Computed values

r²SCAN+U predicts that trigonal Na$_{4}$Ce$_{2}$Cl$_{9}$ (P-3c1) has a magnetic moment at the Ce site of 1.30 Bohr magnetons.
r²SCAN+U predicts that monoclinic Ca$_{2}$MgPuO$_{6}$ (P2$_{1}$/c) has a magnetic moment at the Pu site of 2.10 Bohr magnetons.
DFT (r2SCAN) predicts that rhombohedral Y$_{3}$MnCo$_{8}$ (R3m) has a magnetic moment at the Mn site of 3.96 Bohr magnetons.
r²SCAN+rVV10 gives orthorhombic Cs$_{2}$Au$_{2}$VTe$_{4}$ (C222) a magnetic moment at the V site of 1.48 Bohr magnetons and a magnetic moment at the Te site of -0.07 Bohr magnetons.